We ran DFT (r2SCAN) on a (001)-oriented Ca5Pd2Sb surface in I4/mcm and found that its r²SCAN adsorption energy E_ads of molecularly adsorbed H2S is -0.71 eV.

We ran DFT (r2SCAN) on a (210)-oriented NiPdTe surface in Pnma and found that its r²SCAN adsorption energy E_ads of molecularly adsorbed H2S is -0.45 eV.

We ran DFT (r2SCAN) on the (11-21) surface of hexagonal YPdAl in P-62m and found that its r²SCAN adsorption energy E_ads of molecularly adsorbed H2S is -0.70 eV.

When a (13-1)-oriented Ni7Pt5 surface in P2 is calculated with DFT (r2SCAN), the r²SCAN adsorption energy E_ads of molecularly adsorbed H2S is -0.72 eV.

We ran DFT (r2SCAN) on a (301)-oriented FePt8 surface in I4/mmm and found that its r²SCAN adsorption energy E_ads of molecularly adsorbed H2S is -0.90 eV.

When a (001)-oriented CaTaPd6 surface in P4/mmm is calculated with DFT (r2SCAN), the r²SCAN adsorption energy E_ads of molecularly adsorbed H2S is -0.64 eV.

When a (11-21)-oriented hexagonal Pd2Ge surface in P-62m is calculated with DFT (r2SCAN), the r²SCAN adsorption energy E_ads of molecularly adsorbed H2S is -0.84 eV.

We ran DFT (r2SCAN) on the (010) surface of TmNiGa4 in Cmcm and found that its r²SCAN adsorption energy E_ads of molecularly adsorbed H2S is -0.85 eV.